Task: estimate the r2SCAN meta-GGA result for SrMoO3 (space group Imma).
Answer: E_f -2.64 eV per atom
Measurements on SrMoO3 (Pm-3m) find a formation enthalpy of -1280 kJ/mol, or -2.653 eV/atom.